Computed values

When the 121Sb Mössbauer spectrum of SrNiRhSb2 (P4/nmm) is calculated with DFT (r2SCAN), the ⟨δ⟩ relative to InSb is 1.48 mm/s.
We ran DFT (r2SCAN) on Y3Pt7Ge2 (Cmmm) and found that its mean net atomic charge of Y from Bader analysis is 1.87 e, its mean net atomic charge of Pt from Bader analysis is -0.91 e and its mean net atomic charge of Ge from Bader analysis is 0.38 e.
We ran DFT (r2SCAN) on HfV2B4 (Immm) and found that its C_abs/V of a small sphere in water (400–700 nm) is 14 μm²/μm³ and its C_abs/V of a small sphere in water (700–1350 nm) is 4.6 μm²/μm³.
When C8HN4O2Rb (P21/c) is calculated with r²SCAN+rVV10, the shortest N–H bond length is 1.02 Å, the shortest C–N bond length is 1.16 Å, the shortest C–O bond length is 1.22 Å, the nearest-neighbour C–C distance is 1.39 Å and the shortest Rb–O bond length is 2.91 Å.